Calculated properties

crystal	theory	remark	relative energy of the substitutional Re–vacancy pair on Ir sites, referenced to the most stable Re state there [eV]
rhenium volume diffusion in crystalline fcc iridium	RPBE	the same calculation in r2SCAN missed its lab check; not relaxed in its magnetic state	1.53